compound & space group & theory & remark & volume [Å³ per atom] \\
\hline
hexagonal Ca$_{2}$YGa$_{6}$ & P6/mmm, #191 & PBEsol & - & 20.7 \\
triclinic TiPtSeSTe$_{2}$ & P1, #1 & rev-vdW-DF2 & doubtful: it relaxed to a cell whose proportions differ from the given one's by over 8% & 23.0 \\
pyrite-type GeN$_{2}$ & Pa$\bar{3}$, #205 & PET-OMat-S (machine-learned potential) & - & 8.9 \\
rhombohedral OsTlO$_{3}$ & R$\bar{3}$, #148 & PBEsol & - & 16.4 \\
rhombohedral CuAl$_{4}$ & R$\bar{3}$m, #166 & r²SCAN & - & 14.9 \\
monoclinic NaVF$_{4}$ & P2$_{1}$/c, #14 & HSE06 & - & 13.2 \\
Li2IrI2Br4 & C2/m & HSE06+D3(BJ) & - & 25.1 \\
tetragonal SrTaNO$_{2}$ & I4cm, #108 & HSE06 & - & 13.2 \\
tetragonal Y$_{5}$InTe$_{4}$ & I4/m, #87 & r²SCAN & - & 29.7 \\
orthorhombic NbTa$_{4}$Mo$_{4}$ & Imm2, #44 & SevenNet-l3i5 (machine-learned potential) & - & 17.1 \\
triclinic Ti$_{3}$Au$_{3}$Zn$_{3}$Al$_{2}$Ga & P$\bar{1}$, #2 & PBEsol & - & 15.3 \\
Mn2Co4PbSb & P4/mmm & PBEsol & - & 13.3 \\
BaNi3P2 & C2/m & r²SCAN & - & 16.5 \\
trigonal CoNi$_{3}$Cu$_{2}$ & P$\bar{3}$m1, #164 & PET-OMat-S (machine-learned potential) & - & 11.1 \\
orthorhombic Hf$_{3}$Zr$_{2}$TiAg$_{6}$ & Cmm2, #35 & PET-OMat-S (machine-learned potential) & - & 19.5 \\
tetragonal Ti$_{3}$AuAl$_{2}$ & P4/mmm, #123 & r2SCAN+SOC & - & 16.2 \\
monoclinic Ga$_{2}$SeS & Pm, #6 & rVV10 & - & 24.0 \\
In3PAs2 & Imm2 & PET-MAD-S 1.6 (machine-learned potential) & - & 27.5 \\
monoclinic Mg$_{2}$NiBr$_{6}$ & C2/m, #12 & r2SCAN+rVV10 & - & 25.5 \\
orthorhombic VRh$_{2}$ & Fmmm, #69 & PBEsol & doubtful: it relaxed to a cell whose proportions differ from the given one's by over 8% & 13.3 \\
tetragonal Ba$_{2}$IrO$_{4}$ & I4/mmm, #139 & MACE-MPA-0 (machine-learned potential) & - & 16.0 \\
tetragonal Mo$_{2}$RhAl & P4/mmm, #123 & r²SCAN & - & 14.8 \\
orthorhombic Ca$_{2}$MgPAs & Cmc2$_{1}$, #36 & HSE06 & - & 24.6 \\
BaEuCu2Ga4 & Amm2 & PBEsol & - & 20.6 \\